Formula; Symmetry; System; Method; Result
spinel Ni2CoO4; Fd-3m; wavelength: 633, thickness: 10; r2SCAN; "solar absorptance of a flat surface 64 %; light transmittance τv of a layer of thickness 10 nm under daylight illumination 52 %; width of the photon-energy interval showing hyperbolic behaviour 0.00 eV; absolute reflectance anisotropy between polarizations at 633 nm 0 points"
tetragonal LaZnSbO; P4/nmm; gap: G0W0, wavelength: 365, period: 100, width: 30, height: 150; Meep, on r2SCAN with the gap of G0W0@r2SCAN; "wire-grid polarisation extinction ratio for 365 nm light 35.8 dB; transmission of the wire grid at 365 nm 51 %"
orthorhombic K₃SmO₃; Imma; -; PBEsol, with HSE06's band energies; "percentage of n-type resistivity due to acoustic-phonon scattering, rounded to the nearest 5% 0.00 %; τm (electrons) 11 fs; μn from full matrix elements, maximum over axes 33 cm²/Vs; magnitude of the Seebeck coefficient at an electron concentration of 10¹⁸ cm⁻³ in that model 370 μV K⁻¹; n-type density-of-states effective mass from HSE06 bands 0.56 m0; electron mobility weighted by the density-of-states effective mass to the power 3/2 13 cm²/Vs"
Ag2AsSe3; Imm2; -; r2SCAN; "crystallographic density Dx 5.66 g/cm3; energy relative to competing phases 38 meV/atom; cohesive energy Ec 2.80 eV/atom; D(EF) 0.47 per eV per atom"
tetragonal FePd₇ (112); I4/mmm; -; r2SCAN; surface energy σ 1.76 J/m^2
monoclinic Tb₃As₂S (131); C2/m; -; r2SCAN+rVV10; surface energy σ 0.89 J/m^2
orthorhombic Na₃Ba₂Cu₂; Cmmm; -; phonons alone in r2SCAN, at 300 K; "electron mean free path λ at 300 K (r2SCAN, with any SOC correction) 7.7 nm; ρph(300 K) from r2SCAN with any SOC correction 44.21 uOhm cm"
tetragonal Mg₂Cd₂Te₃Se; P-4m2; -; DD-r2SCANH with spin-orbit coupling; DD-r²SCANH Eg(min. direct) − Eg(fundamental) 0.00 eV
orthorhombic GdTiO₃; -; -; r2SCAN; bulk modulus B0 193 GPa
CaTb2S4; I-42d; -; r2SCAN, without spin-orbit coupling, averaged at 300 K, over all directions; mean hole effective mass mh* 0.96 m0
stannite CuZn2InS4; I-42m; -; Boltzmann equation in r2SCAN+rVV10; "max-to-min anisotropy ratio of the phonon thermal conductivity at 300 K from r²SCAN BTE calculations 1.03; minimum over directions of the lattice thermal conductivity κl at 300 K from r2SCAN Boltzmann transport 13.98 W/m·K; mean fractional phonon linewidth ⟨Γ/ω⟩ at T = 300 K from vdW-corrected r²SCAN 1.3 %; BTE-calculated mean phonon thermal conductivity κph at 300 K using the r²SCAN functional 14.24 W/m·K"
alpha-Ga₄GeO₈; -; -; r2SCANh, of the electrons alone, at long wavelengths; "birefringence magnitude 0.072; refractive index 1.862"
monoclinic HfTi₅N₆; C2/m; -; r2SCAN+DMFT at 600 K with no U on the anions, paramagnetic, from the conductivity under 0.5 eV; plasma energy ħω_p from σ1(ω) below 0.5 eV in dynamical mean-field theory 6.99 eV
monoclinic Sr₂Zn₃(PO₄)₂(TeO₃)₂; P2₁/c; -; r2SCANh; E_f -2.21 eV/atom
CaMgZnAs2; P3m1; -; r2SCAN; cell volume per atom 22.0 Å3/atom
hexagonal Sc₅P₃; P6₃/mcm; -; r2SCAN+rVV10; "ratio of the second-largest to the largest principal plasma energy 0.67; solar absorptance of a flat surface 53 %; light transmittance τv of a layer of thickness 10 nm under daylight illumination 44 %; localised surface plasmon Q factor (−ε1/ε2) for 633 nm light 0.00; 633 nm reflectivity 43 %; absolute reflectance anisotropy between polarizations at 633 nm 1 points"